Ni10 Sb1 Sn1 (C2/m) was studied in optB86b-vdW (remark: doubtful: it includes the strain energy of another functional's geometry), where its energy of mixing ΔE_mix (reference states: Ni5Sb and Ni5Sn, both in space group Cmmm) equals 0.061 meV per atom.